1L-MoS$_2$ after S → 2 O exchange at 5.7 S sites per nm², removal of one surface atom as MoO3(g), A = 1.40 nm² per surface cell by HSE06//r2SCAN+rVV10 (remark: not checked against measurements; a rebuilt layer, which a real surface needn't reach; an upper bound) -> energy of removal at the most favourable site found, using surface ligands where any are needed 6.38 eV
gas-phase dissociation imidazole → C3H3N2 (SMILES C1=CN=C[N]1) + H by PBE0-D3(BJ)//ωB97X-D3(BJ) (remark: not checked against measurements) -> bond dissociation energy at 0 K 4.03 eV
V_O–N complex near the a-Al$_2$O$_3$/a-In$_3$GaZn$_2$O$_8$ interface, in the amorphous In$_3$GaZn$_2$O$_8$, 0.4 Å away from interface 1 by r2SCAN meta-GGA (remark: one site in one model; shallow levels aren't counted) -> thermodynamically stable charge state with E$_F$ at the valence band maximum of amorphous In$_3$GaZn$_2$O$_8$ 1 e, equilibrium charge state at E$_F$ = E$_C$ in a-In$_3$GaZn$_2$O$_8$ 0.00 e
wurtzite GaN (P6$_3$mc), N vacancy, total spin moment of 0 μB in the +3 charge state and 1 μB in the +2 charge state by HISS (remark: one charge is never the lowest (negative U)) -> configuration coordinate displacement ΔQ for the +3/+2 transition 3.70 amu^½ Å, largest single-atom relaxation between charge states +3 and +2 0.21 Å
TiBr4 adsorbed on bare W(110), coverage 0.88 per nm², reacted: split into TiBr2 (on W) and 2 × Br (on W), 2 Br-Ti bonds opened by r2SCAN+rVV10 (remark: this method missed its lab check; other products may be lower) -> adsorption energy of the reacted state relative to the gas-phase molecule (negative if exothermic) -4.73 eV
hydroxylated α-Al2O3(0001), with 15.3 bridging OH per nm², O atom (bonded to O of the surface; accepting 2 H bonds from O) of adsorbed atomic O, coverage 0.73 per nm² by PBEsol ΔSCF on r2SCAN+rVV10 geometries (remark: less sure, as electrons probably drifted into a level that the hole pulls down) -> O 1s XPS binding energy referred to the vacuum level of the surface before adsorption and calibrated to a single measured peak 535.08 eV, O 1s core-level shift with respect to the substrate line 0.74 eV
gas-phase dissociation B(iPr)Cl2 → BCl2 + iPr by PBE0-D3(BJ)//ωB97X-D3(BJ) (remark: not checked against measurements) -> bond dissociation energy at 0 K 4.04 eV
Cu (Fm$\bar{3}$m), pair of F atoms, each substituting for Cu,, 108-site supercell, 2.45 Å apart, on lattice sites 2.53 Å apart, sharing no host neighbours by r2SCAN meta-GGA -> off-center displacement of F (higher of 2 different values) 0.69 Å
bare amorphous InGaZnO4, N atom (bonded to 2 C and Zr, and to Zn of the surface) of intact adsorbed ZrCp(NMe2)3, coverage 0.86 per nm² by PBEsol ΔSCF on r2SCAN+rVV10 geometries (remark: its lab check passed, but had no case like this; one small patch, and a learned potential made the glass; at best metastable, as a reacted form is lower) -> N 1s XPS binding energy referred to the vacuum level of the surface before adsorption and calibrated to a single measured peak 404.33 eV
aqueous cleavage of the Si-N bond of Si(OSi(OH)3)(OH)2-NHSiH3 (a cluster model of nitride with silica on it) by HF2⁻, plus 3 explicit H2O, etchant conc. 1 M, proceeding associatively by ωB97M-V/SMD//B3LYP-D4 (remark: this method missed its lab check) -> electronic energy of the reactant complex relative to the isolated reactants -73.5 kJ/mol, electronic energy of the first transition state (Si-F bond formation) relative to the separated reactants -50.4 kJ/mol, electronic energy change from the separated reactants to the first intermediate (adduct) -72.6 kJ/mol, ΔE$_{elec}$ of transition state TS2 (2-fold H transfer) vs. separated reactants -36.4 kJ/mol, electronic energy ΔE of intermediate 2 (adduct) referenced to the free reactants -112.5 kJ/mol, TS3 electronic energy (Si-N bond breaks, vs. free reactants) -95.3 kJ/mol
dissociation step *Ni(CO)$_4$ → *Ni(CO)$_3$ + *CO on the (110) facet of NiAl terminated by both Al and Ni by optB88-vdW//rev-vdW-DF2 (remark: the same calculation in rev-vdW-DF2 missed its lab check) -> E$_{TS}$ − E$_{IS}$, with the adsorbed reactant as initial state 0.21 eV, transition-state energy relative to the gas-phase reactant -0.36 eV
RuTi (Pm-3m), dissolved Mo, rich limits set by the pure elements or spontaneous vacancies, ignoring other compounds by RPBE on r2SCAN geometries (remark: the same calculation in r2SCAN missed its lab check) -> equilibrium activation energy for diffusion by the Ti vacancy mechanism, relative to its most stable site (Ru-rich limit) 4.66 eV, activation energy for Ti-vacancy-mediated diffusion at equilibrium under Ti-rich conditions, referenced to the most stable site 8.59 eV